SiCl₄* → SiCl₃* + Cl* over Si-terminated Mo₃Si(110) in the presence of 3.0 CO per nm², 1.35 nm² cell
functional: harmonic transition-state theory on RPBE//rev-vdW-DF2
remark: DFT didn't follow the whole path; may be too fast, as any rise to the separated fragments isn't counted; the reactant is unbound in this method, so this means little
log10 of the forward rate constant in s⁻¹ (200 °C): 5.0
log10 of the forward rate constant in s⁻¹ (300 °C): 6.2
log10 of the forward rate constant in s⁻¹ (400 °C): 7.1

product complex of the gas-phase protolysis Ni(CH2CHCH2)Cp + CH3CH(CH3)OH → Ni(CH3CH(CH3)O)Cp + CH3CHCH2, singlet
functional: ωB97X-D3(BJ)
Ni-C distance (bond that the reaction breaks): 2.05 Å
Ni-C Mayer bond order (bond that the reaction breaks): 1.15
H-O distance (bond that the reaction breaks): 2.48 Å
H-O Mayer bond order (bond that the reaction breaks): 0.00
Ni-O distance (bond that the reaction forms): 1.82 Å
Ni-O Mayer bond order (bond that the reaction forms): 0.79

an O vacancy in amorphous In-Si oxide (In:Si = 5:1), Fermi level at the conduction band minimum, against ½O2
functional: HSE06 (relaxed in HSE06)
remark: a learned potential made the glass; not checked against measurements; some of its traps are shallow in r2SCAN, and may ionise in a larger cell
standard deviation over sites of the formation energy (charge 0): 0.68 eV

pre-reactive complex for gas-phase ligand exchange between HfHCl₃ and AlH₃ to form HfH₂Cl₂ and AlH₂Cl, singlet
functional: ωB97X-D3(BJ)
entropy at 298 K and 1 bar relative to the separated reactants: -159.3 J/(mol K)
Hf-Al distance (additional bond between the two reactants): 2.64 Å
Hf-Al Mayer bond order (additional bond between the two reactants): 0.57
Hf-H distance (additional bond between the two reactants): 2.10 Å
Hf-H Mayer bond order (additional bond between the two reactants): 0.35
H-Al distance (additional bond between the two reactants): 1.66 Å

MeCp-precovered Ru(0001) (1.9 ligands/nm²) with adsorbed NH₂, 1.59 nm² cell
functional: r2SCAN+rVV10//rev-vdW-DF2
remark: the same calculation in rev-vdW-DF2 missed its lab check on clean surfaces; the clean surface's cell may differ in width
change in adsorption energy from the clean surface (positive if weaker): 0.20 eV

transfer of one hydrogen atom from SiH₂I₂* to the surface, leaving SiHI₂*, on I-modified CoSi(100) (Co/Si-terminated, 5.1 preadsorbed I/nm²), 1.17 nm² cell
functional: rev-vdW-DF2
remark: this method missed its lab check on clean surfaces' barriers; it may split as it lands; the layer rearranges into a higher form than its reference, and a lower one may exist; the search may have missed a lower arrangement of the layer
activation barrier from the adsorbed reactant: 0.33 eV

adsorbed N atom on Ir(100)
functional: rev-vdW-DF2
shortest bond from adsorbate N to surface Ir: 2.10 Å

bare, unpassivated (-111) surface of the monoclinic polymorph of ZrO₂, O atom (bonded to H and O, and to Zr of the surface; donating an H bond to O) of intact adsorbed H2O2, coverage 0.75 per nm²
functional: r2SCAN ΔSCF on r2SCAN+rVV10 geometries
remark: its lab check passed, but had no case like this; at best metastable, as a reacted form is lower
initial-state part of the O 1s shift (relative to the substrate's own line): 2.13 eV

ZrSi₂ in Cmcm, orthorhombic, Li interstitial
functional: optB86b-vdW on r2SCAN geometries
remark: not checked against measurements
solution energy (against bulk Li): 0.86 eV

α-Al2O3 in R-3c, Hf on Al's site next to a vacancy of Al, charge +2, spin 2, about C1 symmetry, nucleus: O with 4 Al at 1.89 to 2.04 Å, 5.11 Å from the atom with the most spin
functional: HSE06 hybrid DFT
remark: the ground state is unsure
principal ¹⁷O hyperfine value (smallest in size): 0.46 MHz
principal ¹⁷O hyperfine value (middle in size): 0.55 MHz
principal ¹⁷O hyperfine value (largest in size): -29.0 MHz
core-polarization part of the isotropic ¹⁷O hyperfine coupling: 8.22 MHz

zinc blende Al0.67Sc0.33N with Si on 2.08% of the cation sites and C on 2.08% of the anion sites, stress-free, one quasi-random Al31Sc16SiCN47 cell
functional: r2SCAN+rVV10
remark: not checked against measurements
energy relative to the wurtzite phase: 100.3 meV per formula unit

β-Si3N4 in P63/m, O on N's site next to interstitial H, on the N site with 3 Si neighbours at a mean 1.74 Å, net spin 0 μB at charge -2 and 1 μB at charge -3, in a metastable form at charge -2
functional: HSE06 hybrid DFT
remark: it has rearranged away from the named sites; one charge is never the lowest (negative U); the pair isn't bound at some charges
mass-weighted displacement ΔQ between the charge states (-2/-3): 2.44 amu^½ Å
largest displacement of an atom between the charge states (-2/-3): 0.24 Å